DFT results

At the GGA-PBEsol level, CsSrBr3 (Cm) shows an average electron effective mass of 0.36 m_0. At the DFT-LDA level, GeSi5 (P3m1, trigonal) shows an average electron effective mass of 0.27 m_0. At the DFT-LDA level, wurtzite AlN (P63mc, hexagonal) (applied [0001]–[11-20] shear of +3.6%) shows an average electron effective mass of 0.32 m_0. At the optB88-vdW level, Zr3Pb2CaO9 (P4mm, tetragonal) shows an average electron effective mass of 0.46 m_0. At the SCAN level, Al3AsSb2 (Cc, monoclinic) (remark: doubtful) shows an average electron effective mass of 0.34 m_0. At the MS2 level, ordered Al1.5Ga0.5O3 (R3, rhombohedral) shows an average electron effective mass of 0.37 m_0. According to r2SCAN meta-GGA, Lu2YLaO6 (Pm, monoclinic) (+2% uniaxial deformation along [100], cell otherwise fixed) has an average electron effective mass of 0.63 m_0. According to DFT-LDA, Zn3Na2Te4 (P-43m, cubic) (-0.5% isotropic strain within the (111) plane) has an average electron effective mass of 0.09 m_0. According to DFT-LDA, Ga2ScBP4 (Pm, monoclinic) has an average electron effective mass of 0.46 m_0. According to GGA-PBE, In3AlO6 (R3) has an average electron effective mass of 0.19 m_0. According to PBE+D3(BJ), ordered HfS0.25Se1.75 (Cm, monoclinic) (remark: doubtful: the gap is so narrow that the bands may be inverted) has an average electron effective mass of 0.43 m_0. At the GGA-PBE level, TaSbO5 (I4mm, tetragonal) shows an average electron effective mass of 0.95 m_0.